Simulation summary

Task: estimate the DD-r²SCANH with spin-orbit coupling result for SrMg2(AsO4)2 [R-3].
Answer: DD-r2SCANH minimum direct gap minus fundamental gap 0.06 eV

Q: What does r²SCAN+rVV10 give for Ca1 Ga2 S4 [R-3m]?
A: The modulus of elasticity in shear is 21 GPa and the Young's modulus (Y) is 54 GPa.

Q: What does DFT (r2SCAN) give for a (101) slab of Ge2 O7 Sc2 [P2_1/c]?
A: The surface energy γ is 1.13 J/m2.

Task: estimate the Meep, on r²SCAN with the gap of HSE06 result for Cs1 Gd1 S4 Si1 [P2_12_12_1].
Answer: polarization extinction ratio (PER) of the wire grid at 193 nm 36.8 dB and WGP transmission T (λ = 193 nm) 21 %